DFT results

1. K2WCl6 (space group Fm-3m), (111) surface, 5.8 Å film: PBE electronic DOS in a window of about ±0.2 eV centered on the Fermi energy 1.373 states/eV per atom
2. Ni2B (space group #140), (100) surface, thickness t = 9.8 Å: LDA electronic DOS in a window of about ±0.2 eV centered on the Fermi energy 0.695 states/eV per atom
3. HfWO4 (space group #65): LDA electronic DOS in a window of about ±0.2 eV centered on the Fermi energy 0.720 states/eV per atom
4. FeNi (space group #187), (11-20) surface, thickness t = 7.6 Å: vdW-DF-C09 electronic DOS in a window of about ±0.2 eV centered on the Fermi energy 1.112 states/eV per atom, DOS spin polarization near EF -67.22 %, largest on-site spin moment 3.058 μ_B
5. Ru2Cu3Al5 (space group #12), (110) surface, thickness t = 7.9 Å: PBEsol electronic DOS in a window of about ±0.2 eV centered on the Fermi energy 0.372 states/eV per atom
6. Ag (space group Fm-3m), (001) surface, 12.4 Å film: PBEsol electronic DOS in a window of about ±0.2 eV centered on the Fermi energy 0.275 states/eV per atom
7. tetragonal LaC2 (space group I4/mmm): PBE+rVV10L electronic DOS in a window of about ±0.2 eV centered on the Fermi energy 0.334 states/eV per atom, average Fermi velocity 7.357 10⁵ m/s
8. face-centered cubic Ru, (110) surface, thickness t = 13.2 Å: PBE electronic DOS in a window of about ±0.2 eV centered on the Fermi energy 1.137 states/eV per atom
9. ZrTe2 (space group #164), 2D sheet, 3 layers thick: LDA+SOC electronic DOS in a window of about ±0.2 eV centered on the Fermi energy 0.361 states/eV per atom
10. α-MoB2 (space group P6/mmm), (11-20) surface, 10.6 Å film: r²SCAN+SOC electronic DOS in a window of about ±0.2 eV centered on the Fermi energy 0.477 states/eV per atom
11. AlCu (space group #12), (100) surface, thickness t = 3.8 Å: r²SCAN+D3(BJ) electronic DOS in a window of about ±0.2 eV centered on the Fermi energy 0.496 states/eV per atom
12. ordered Sn0.5Ge0.25Si0.25 (space group #8), (010) surface, thickness t = 8.2 Å: r²SCAN+rVV10 (remark: doubtful) electronic DOS in a window of about ±0.2 eV centered on the Fermi energy 0.463 states/eV per atom
13. GaAlSb2 (space group Cm), (010) surface, 11.2 Å film: LDA electronic DOS in a window of about ±0.2 eV centered on the Fermi energy 0.291 states/eV per atom
14. Mo3B2 (space group P4/mbm), (100) surface, 6.0 Å film: PBE electronic DOS in a window of about ±0.2 eV centered on the Fermi energy 0.503 states/eV per atom
15. W6Cr7 (space group #166), (10-11) surface, thickness t = 4.1 Å: r2SCAN (remark: doubtful) electronic DOS in a window of about ±0.2 eV centered on the Fermi energy 1.197 states/eV per atom
16. TiVO4 (space group #65): PBEsol electronic DOS in a window of about ±0.2 eV centered on the Fermi energy 0.486 states/eV per atom, DOS spin polarization near EF 99.56 %, largest on-site spin moment 0.924 μ_B
17. IrPtGeSi (space group #11), (010) surface, thickness t = 3.6 Å: PBEsol electronic DOS in a window of about ±0.2 eV centered on the Fermi energy 0.453 states/eV per atom
18. CoPtSi2, (010) film, about 12 Å thick (on the ordered crystal's own axes): PBEsol electronic DOS in a window of about ±0.2 eV centered on the Fermi energy 0.309 states/eV per atom
19. NbMoCN (space group #186): PBE electronic DOS in a window of about ±0.2 eV centered on the Fermi energy 0.276 states/eV per atom
20. ScIn3, (111) film, about 13 Å thick: PBE electronic DOS in a window of about ±0.2 eV centered on the Fermi energy 0.547 states/eV per atom
21. NbW (space group #67), (010) surface, thickness t = 9.1 Å: PBE electronic DOS in a window of about ±0.2 eV centered on the Fermi energy 0.931 states/eV per atom
22. FeCoNi2 (space group #47), (110) surface, thickness t = 4.0 Å: PW91 electronic DOS in a window of about ±0.2 eV centered on the Fermi energy 1.006 states/eV per atom, DOS spin polarization near EF -62.30 %, largest on-site spin moment 2.905 μ_B
23. PdTe2 (space group P-3m1): WC electronic DOS in a window of about ±0.2 eV centered on the Fermi energy 0.501 states/eV per atom
24. GaSe (space group P63/mmc): r2SCAN electronic DOS in a window of about ±0.2 eV centered on the Fermi energy 0.285 states/eV per atom, average Fermi velocity 8.353 10⁵ m/s
25. HfTaSe2Te2 (space group #6), 2D sheet, 2 layers thick: LDA electronic DOS in a window of about ±0.2 eV centered on the Fermi energy 0.498 states/eV per atom
26. PtNiGe2 (space group #26), (010) surface, thickness t = 6.0 Å: PW91 electronic DOS in a window of about ±0.2 eV centered on the Fermi energy 0.615 states/eV per atom
27. VTaC2 (space group P4/mmm), (110) surface, 4.4 Å film: PBE electronic DOS in a window of about ±0.2 eV centered on the Fermi energy 0.500 states/eV per atom
28. FeB-type ZrGe, (100) surface, thickness t = 7.1 Å: PBE electronic DOS in a window of about ±0.2 eV centered on the Fermi energy 0.534 states/eV per atom
29. RhSn (space group P213), (001) surface, 5.1 Å film: LDA electronic DOS in a window of about ±0.2 eV centered on the Fermi energy 0.563 states/eV per atom
30. NbRh (space group #123): optB88-vdW electronic DOS in a window of about ±0.2 eV centered on the Fermi energy 0.839 states/eV per atom, average Fermi velocity 6.090 10⁵ m/s
31. HfZrAs2Br2 (space group #10), 2D sheet, 2 layers thick: PBE+D3(BJ) electronic DOS in a window of about ±0.2 eV centered on the Fermi energy 0.243 states/eV per atom
32. AuSn2 (space group #139): PBEsol electronic DOS in a window of about ±0.2 eV centered on the Fermi energy 0.345 states/eV per atom